Simulation summary

| Crystal | Space group | System | Method | Remark | Result |
|---|---|---|---|---|---|
| mercury magnesium sulfide HgMgS<sub>2</sub> | P3m1 | uniaxial strain ε = -2% along [0001] | DFT-PBE | without LO-TO splitting | ω<sub>max</sub>(Γ) 317 cm⁻¹ |
| α′-Ag3In | Pm-3m | at 20 GPa | DFT-PBE | - | average Fermi velocity 13.04 10⁵ m/s |
| GeHfNiSi | Pm | - | DFT-PBE | - | E<sub>form</sub> -0.34 eV per atom |
| In6P3As2Sb | P3m1 | -1.5% biaxial strain in the (0001) plane | DFT-PBEsol | - | strain energy 4.712 meV atom⁻¹; mean in-plane normal stress in the tension-positive convention -1.834 GPa |
| vanadium molybdenum nitride VMoN<sub>2</sub> | P-6m2 | - | DFT-PBEsol | - | electronic density of states near the Fermi level (within about 0.2 eV) 0.390 states/eV per atom; average Fermi velocity 3.761 10⁵ m/s |
| Na2CoSnO4 | C2/m | -2% biaxial strain in the (001) plane | r2SCAN+rVV10 | doubtful | effective mass of electrons 0.70 mₑ |
| FeCo<sub>6</sub>Pt intermetallic | P4/mmm | (110) in-plane biaxial strain of +0.75% | DFT-PBE | - | electronic density of states near the Fermi level (within about 0.2 eV) 1.148 states/eV per atom; spin polarization near E<sub>F</sub> -68.39 %; maximum spin magnetic moment on a single atom 2.578 μ_B |
| cubic perovskite CdF<sub>3</sub>K | - | P = 6 GPa | GW (G₀W₀@PBE) | - | computed minimum direct energy gap 8.546 eV |
| SiC | C2/c | - | DFT-PBEsol | doubtful: the cells may differ in a second way, such as a distortion that only some of them made, so their differences needn't come from the stated change | electronic density of states near the Fermi level (within about 0.2 eV) 0.104 states/eV per atom |
| ScCoSi | Pnma | -1.5% uniaxial strain along [100] | MACE-MPA-0 (machine-learned potential) | - | strain energy 1.836 meV atom⁻¹; applied uniaxial stress (σ > 0 for tension) -2.694 GPa |
| hcp Nb | - | - | DFT-PBE | - | electronic density of states near the Fermi level (within about 0.2 eV) 1.399 states/eV per atom |
| Pb4C3Ge | R3m | - | rVV10 | - | electronic density of states near the Fermi level (within about 0.2 eV) 0.239 states/eV per atom |
| Cs<sub>2</sub>F<sub>2</sub>GaH<sub>4</sub>Li | C2/m | uniaxial strain ε = +2% along [001] | DFT (LDA) | doubtful | harmonic average of the effective mass of holes over crystal directions 0.789 mₑ |
| Pb4SnSe5 | R-3m | - | DFT (r2SCAN) | - | computed minimum direct energy gap 0.485 eV |
| barium calcium titanium oxide BaCaTi<sub>2</sub>O<sub>6</sub> | Cmcm | - | revPBE | - | cell volume per atom 12.6 Å³ per atom |
| C<sub>2</sub>HfSiTa<sub>2</sub> | P3m1 | shear strain of +4.5% between the [0001] and [1-100] directions | DFT-PBE | - | electronic density of states near the Fermi level (within about 0.2 eV) 0.416 states/eV per atom; strain energy 7.076 meV atom⁻¹; shear component of the stress tensor 4.524 GPa |